DFT results

Task: estimate the r2SCAN result for Ir substituting for Rh in RhInBi (space group F-43m) (1 in 8).
Answer: substitution energy 0.5 eV

Task: estimate the LDA result for a Mo_{Al} center (6-fold site) in theta-alumina (1/12 substitution).
Answer: total spin moment per cell 3 μB

Task: estimate the r2SCAN result for tetragonal GaZnHf4 (space group P4/mcc).
Answer: E_f -0.3 eV atom⁻¹

Q: What does mBEEF give for the (1 0 0) surface of tetragonal Sr4SbTe2Cl (space group I4/mmm) (t_film = 16.3 Å) (remark: doubtful: it includes the strain energy of another functional's geometry)?
A: The surface energy per unit area is 0.3 J m⁻².

Task: estimate the r2SCAN result for an Al_{Ga} center (site 1 of 2) in tetragonal Ga2Mg3Si3N8 (space group P-4) (1/4 substitution).
Answer: substitution energy -2.0 eV

Q: What does HSE06 give for the (001) surface of YCoAl2 (space group Cmcm) (7.0 Å film)?
A: The DOS near E_F (about ±0.2 eV) is 0.371 states/eV per atom.

Q: What does r2SCAN give for MoAs (space group P-6m2)?
A: The cell parameter a is 3.349 Å, the lattice parameter c is 3.324 Å, the density is 8.788 g cm⁻³, the average distance from each atom to its closest neighbor is 2.550 Å and the shortest interatomic contact is 2.550 Å.

Task: estimate the PBEsol result for trigonal In5PtY3 (space group P31m).
Answer: DOS near E_F (about ±0.4 eV) 0.321 states/eV per atom

Task: estimate the HSE06 result for the (10-10) surface of hexagonal Cu6Ba2P3 (space group P-62m) (t_film = 13.3 Å).
Answer: DOS near E_F (about ±0.2 eV) 0.125 states/eV per atom

Task: estimate the GAM result for the (1 0 0) surface of tetragonal PtBaSi3 (space group I4mm) (t_film = 11.0 Å).
Answer: DOS near E_F (about ±0.2 eV) 0.442 states/eV per atom

Task: estimate the HSE06 result for a v_{Pd}[0] center (4-fold site) in monoclinic AgPdO2 (space group P2/m) (24-atom supercell, elemental reference states) (remark: doubtful: it includes the strain energy of another functional's geometry).
Answer: E_f 4.2 eV

Task: estimate the r2SCAN result for the (10-10) surface of hexagonal Pt5Fe (space group P-62m) (t_film = 16.5 Å).
Answer: average distance from each atom to its closest neighbor 2.690 Å, separation of the film's two opposite outermost atomic planes 15.01 Å and shortest interatomic contact 2.605 Å

Q: What does AM05 give for Ba2SrAu (space group P4/mmm)?
A: The DOS near E_F (about ±0.4 eV) is 1.061 states/eV per atom.

Task: estimate the PBEsol result for Mg2ZnNiO4 (space group Cmmm) (remark: not the ground state; doubtful: the gap is so narrow that the bands may be inverted).
Answer: hole effective mass m_h* harmonically averaged over directions 0.884 m_e

Task: estimate the r2SCAN result for HfZr5Si3 (space group Amm2).
Answer: DOS near E_F (about ±0.4 eV) 0.649 states/eV per atom, Hill-averaged shear modulus G_H 80.35 GPa, Young's modulus (Voigt–Reuss–Hill average) 200.7 GPa, excess enthalpy over a mechanical mixture of P-62m Hf2Si and P-62m Zr2Si -13.50 meV atom⁻¹, Voigt-Reuss-Hill Poisson ratio ν_VRH 0.249 and polycrystalline P-wave velocity 5.968 km s⁻¹

Task: estimate the LDA+U result for the (11-20) surface of TbPtP (space group P-6m2) (4.1 Å film) (remark: doubtful: it includes the strain energy of another functional's geometry).
Answer: surface energy per unit area 1.5 J m⁻²

Q: What does mBEEF give for monoclinic Nb2TaCaO8 (space group Cm) (remark: doubtful: it includes the strain energy of another functional's geometry)?
A: The E_f is -3.0 eV atom⁻¹.

Task: estimate the PBEsol result for a Hf_{Sc} center in wolframite-type scandium tantalate (space group P2/c) (1/4 substitution) (remark: doubtful: the moment doesn't fit the electron count, so bands are partly filled on this k-mesh).
Answer: calculated maximum gap around the Fermi energy 4.057 eV and calculated E_LUMO − E_HOMO 0.000 eV

Task: estimate the r2SCAN+rVV10 result for a v_{K}[0] center in cubic MnKRbF6 (space group F-43m) (36 atoms/cell).
Answer: calculated maximum gap around the Fermi energy 3.355 eV and calculated E_LUMO − E_HOMO 0.000 eV

Task: estimate the HISS result for the (10-10) surface of SrAgCu2Sb2 (space group P-3m1) (3.8 Å film) (remark: doubtful).
Answer: vacuum work function 4.5 eV

Task: estimate the r2SCAN result for a H_{i}[0] center in monoclinic HgNaCsS2 (space group C2/m) (30 atoms/cell).
Answer: maximum change in position of a host atom 0.617 Å

Q: What does PBEsol give for the (1 0 0) surface of orthorhombic Fe2SrNAs (space group Cmcm) (t_film = 7.7 Å)?
A: The DOS near E_F (about ±0.2 eV) is 0.859 states/eV per atom, the degree of spin polarisation around E_F is -35.81 % and the largest atomic spin magnetic moment is 1.179 μB.

Q: What does r2SCAN give for an In_{Sn} center in rhombohedral Sn6Cu5Au (space group R-3) (1/12 substitution)?
A: The cell parameter a is 7.236 Å, the lattice parameter c is 15.32 Å, the average bond length at the dopant site (6 nearest neighbors) is 2.743 Å and the relative change in mean atomic volume is -0.233 %.

Q: What does PBE0 give for a v_{Cd}[0] center (next to 4 Te) in rhombohedral Zn3Cd4Se2Te5 (space group R3m) (42 atoms/cell) (remark: doubtful)?
A: The total spin moment per cell is 0.000 μB.

Q: What does PET-MAD-S 1.6 (machine-learned potential) give for the (1 0 0) surface of monoclinic Pt7Rh3 (space group C2/m) (t_film = 13.7 Å)?
A: The surface energy per unit area is 2.2 J m⁻².

Q: What does HSE06 give for the (10-11) surface of hexagonal lanthanum oxide (t_film = 5.9 Å)?
A: The surface energy per unit area is 0.9 J m⁻².

Task: estimate the PBEsol result for the (010) surface of CaY5Se6 (space group C2/m) (6.0 Å film).
Answer: surface energy per unit area 1.1 J m⁻²

Q: What does PBEsol+DMFT give for La2Nb2O5S2 (space group I4/mmm)?
A: The maximum dynamically screened moment of a d shell in the paramagnetic state is 0.320 μB and the largest instantaneous d-electron local moment is 1.503 μB.

Task: estimate the PBEsol result for a W_{Hf} center in rhombohedral NbHf2Al4C6 (space group R-3m) (1/8 substitution) (remark: doubtful).
Answer: substitution energy 2.5 eV

Q: What does revM06 give for orthorhombic LiRbH2Cl4 (space group I222)?
A: The volume per atom is 23 Å^3/atom.

Q: What does HSE06 give for the (1 0 0) surface of tetragonal InPt3 (space group I4/mmm) (t_film = 6.1 Å)?
A: The calculated E_gap is 0.0 eV.
In experiments on bulk InPt3 (Cu3Au type, Pm-3m), the band gap is 0 eV (a metal, no gap).

Q: What does r2SCAN give for a neutral S vacancy in HfZrCS (space group R3m) (28-atom cell)?
A: The average outward breathing displacement of the defect's nearest neighbours is -0.002 Å and the maximum change in position of a host atom is 0.044 Å.